First-principles data

Q: What does an independent-particle absorption spectrum (r2SCAN, shifted to HSE06's gap) give for YSc3O6 (space group P21/m) (remark: 0.76 eV above the gap)?
A: The photon energy at which absorption reaches 1 per μm is 5.03 eV.

Task: estimate the an independent-particle absorption spectrum (r2SCAN, shifted to G0W0's gap) result for ordered Ga0.75Al0.25N (space group Pm).
Answer: photon energy at which absorption reaches 1 per μm 4.17 eV, calculated height of the onset of absorption above the band gap 0.04 eV, birefringence at 589 nm 0.028 and refractive index at 589 nm 2.17

Task: estimate the r2SCAN with independent particles and HSE06's gap, where absorption reaches 1 per μm result for Cd2CaSrO4 (space group R-3m) (remark: 0.47 eV above the gap).
Answer: photon energy at which absorption reaches 1 per μm 3.74 eV

Task: estimate the r2SCAN with independent particles and HSE06's gap, where absorption reaches 1 per μm result for ordered ZnSe0.8S0.2 (space group R3m).
Answer: photon energy at which absorption reaches 1 per μm 2.43 eV